First-principles data

[r2SCAN+rVV10 and r2SCAN] MgCaTe2 (#166): average energy of the polar longitudinal-optic modes = 30 meV
[r2SCAN+rVV10 and r2SCAN] Na2Te (Fm-3m): average energy of the polar longitudinal-optic modes = 24 meV
[r2SCAN+rVV10 and r2SCAN] InSeS (#14): average energy of the polar longitudinal-optic modes = 29 meV
[DFT-r2SCAN] IrAsTe (#198): average energy of the polar longitudinal-optic modes = 27 meV
[DFT-r2SCAN] Al5Ho3O12 (#230): average energy of the polar longitudinal-optic modes = 74 meV
[DFT-r2SCAN] Pr4NS3Cl3 (P63mc): average energy of the polar longitudinal-optic modes = 37 meV
[r2SCAN+rVV10 and r2SCAN] ZnCaSrSbAs (#36): average energy of the polar longitudinal-optic modes = 23 meV
[DFT-r2SCAN] BeCN2 (#119): average energy of the polar longitudinal-optic modes = 115 meV
[DFT-r2SCAN] AlHoO3 (#62): average energy of the polar longitudinal-optic modes = 78 meV
[r2SCAN+rVV10 and r2SCAN] Mg2TeSe (#160): average energy of the polar longitudinal-optic modes = 39 meV
[DFT-r2SCAN] TaBiSr2O6 (#12): average energy of the polar longitudinal-optic modes = 63 meV
[r2SCAN+rVV10 and r2SCAN] Cd4Te3Se (P-43m): average energy of the polar longitudinal-optic modes = 22 meV